Calculated properties

We ran rigid-ion Morse (force field) on GeSi2O6 (C222) (+1% uniaxial strain along [010]) and found that its ΔE vs. the undeformed cell is 0.494 meV atom⁻¹ and its uniaxial stress σ (positive in tension) is 1.072 GPa.
When BaSrSb4O12 (P2/m) (+1.5% strain applied along the [100] axis) is calculated with MACE-MPA-0 (machine-learned potential), the ΔE vs. the undeformed cell is 1.713 meV atom⁻¹ and the uniaxial stress σ (positive in tension) is 2.352 GPa.
We ran PET-OMat-S (machine-learned potential) on In2GaSb3 (Pm) (-3% strain applied along the [001] axis) and found that its ΔE vs. the undeformed cell is 6.255 meV atom⁻¹ and its uniaxial stress σ (positive in tension) is -1.936 GPa.
When Ge2SiN4 (P21/m) (-0.75% (001) biaxial strain) is calculated with PBEsol, the ΔE vs. the undeformed cell is 1.712 meV atom⁻¹ and the average of the two in-plane principal stresses (tension taken as positive) is -2.968 GPa.
We ran LDA on Al2Cu (P-3m1) (+1% (0001) biaxial strain) (remark: doubtful) and found that its ΔE vs. the undeformed cell is 1.701 meV atom⁻¹.
When PtNiSi2 (Pmn21) (+1% axial strain along [010] at fixed cross-section) is calculated with SevenNet-0 (machine-learned potential), the ΔE vs. the undeformed cell is 0.945 meV atom⁻¹ and the uniaxial stress σ (positive in tension) is 2.170 GPa.
When NbAl5 (P6322) (-0.8% strain applied along the [0001] axis) is calculated with PBE, the ΔE vs. the undeformed cell is 0.301 meV atom⁻¹ and the uniaxial stress σ (positive in tension) is -0.949 GPa.
We ran PET-MAD-S 1.6 (machine-learned potential) on GeSi11 (Cm) (+3.6% biaxial (001) strain at constant perpendicular cell length) and found that its ΔE vs. the undeformed cell is 31.40 meV atom⁻¹ and its average of the two in-plane principal stresses (tension taken as positive) is 6.403 GPa.
When TiSiC2 (P3m1) (+0.8% (11-20) biaxial strain) is calculated with LDA, the ΔE vs. the undeformed cell is 1.351 meV atom⁻¹ and the average of the two in-plane principal stresses (tension taken as positive) is 2.493 GPa.
We ran PET-OMat-S (machine-learned potential) on ScAlN2 (Cm) (-1.5% uniaxial strain along [001]) and found that its ΔE vs. the undeformed cell is 0.447 meV atom⁻¹ and its uniaxial stress σ (positive in tension) is -0.712 GPa.
We ran MACE-MPA-0 (machine-learned potential) on WMo (Pmmm) (-4.5% (100) biaxial strain) and found that its ΔE vs. the undeformed cell is 132.7 meV atom⁻¹ and its average of the two in-plane principal stresses (tension taken as positive) is -29.72 GPa.
When SnPbSi4Ge6 (Pm) (-1.5% (010) biaxial strain) is calculated with r2SCAN, the ΔE vs. the undeformed cell is 5.974 meV atom⁻¹ and the average of the two in-plane principal stresses (tension taken as positive) is -2.561 GPa.
When Cr3Si-type trimolybdenum silicide (-3% biaxial (110) strain at constant perpendicular cell length) is calculated with PBEsol, the ΔE vs. the undeformed cell is 55.99 meV atom⁻¹ and the average of the two in-plane principal stresses (tension taken as positive) is -22.03 GPa.
We ran PBE on HfTiO4 (Cm) (+2% uniaxial strain along [010], other dimensions held) and found that its ΔE vs. the undeformed cell is 3.957 meV atom⁻¹ and its uniaxial stress σ (positive in tension) is 4.588 GPa.
When Zn3SSe2 (I-4m2) (-3% axial strain along [001] at fixed cross-section) is calculated with MACE-MPA-0 (machine-learned potential), the ΔE vs. the undeformed cell is 5.288 meV atom⁻¹ and the uniaxial stress σ (positive in tension) is -2.537 GPa.
We ran PET-OMAD-S (machine-learned potential) on GaInPSb (Pmm2) (-2% (001) biaxial strain) and found that its ΔE vs. the undeformed cell is 4.911 meV atom⁻¹ and its average of the two in-plane principal stresses (tension taken as positive) is -1.513 GPa.
We ran PBEsol on wurtzite CdTe (P63mc) (-1% biaxial strain in the (11-20) plane) and found that its ΔE vs. the undeformed cell is 1.500 meV atom⁻¹ and its average of the two in-plane principal stresses (tension taken as positive) is -0.609 GPa.
We ran PBEsol on SrBiO2I (Cmcm) (+1% biaxial (010) strain at constant perpendicular cell length) and found that its ΔE vs. the undeformed cell is 1.648 meV atom⁻¹ and its average of the two in-plane principal stresses (tension taken as positive) is 1.328 GPa.
When HfTi3Si4 (Pm) (+3% axial strain along [010] at fixed cross-section) is calculated with PET-OMat-S (machine-learned potential), the ΔE vs. the undeformed cell is 10.35 meV atom⁻¹ and the uniaxial stress σ (positive in tension) is 6.874 GPa.
We ran PBE on elemental mercury (P6/mmm) (-1.6% strain applied along the [0001] axis) and found that its ΔE vs. the undeformed cell is 0.619 meV atom⁻¹ and its uniaxial stress σ (positive in tension) is -0.342 GPa.
When Hf2ZrS6 (C2/m) (+3% (001) biaxial strain) is calculated with PET-OMat-S+D3(BJ) (machine-learned potential), the ΔE vs. the undeformed cell is 18.84 meV atom⁻¹ and the average of the two in-plane principal stresses (tension taken as positive) is 4.487 GPa.
When Mg4PbSiO8 (F-43m) (+1% biaxial strain in the (111) plane) is calculated with MACE-MPA-0 (machine-learned potential), the ΔE vs. the undeformed cell is 1.969 meV atom⁻¹ and the average of the two in-plane principal stresses (tension taken as positive) is 2.784 GPa.
When Zn2SeTe (P3m1) (+2% (0001) biaxial strain) is calculated with Stillinger-Weber (force field), the ΔE vs. the undeformed cell is 8.786 meV atom⁻¹ and the average of the two in-plane principal stresses (tension taken as positive) is 2.581 GPa.
When Mg2AuAg (Fm-3m) (+3% biaxial (111) strain at constant perpendicular cell length) is calculated with PET-OMAD-S (machine-learned potential), the ΔE vs. the undeformed cell is 16.88 meV atom⁻¹ and the average of the two in-plane principal stresses (tension taken as positive) is 4.816 GPa.